DFT results

crystal, symmetry, method, result
triclinic O8PbSb2Sr, No. 2, DFT-r2SCAN, shear modulus 69 GPa; Young's modulus 179 GPa
cubic AlC2Mn6Nb, No. 225, DFT-r2SCAN, volume 12 Å³ per atom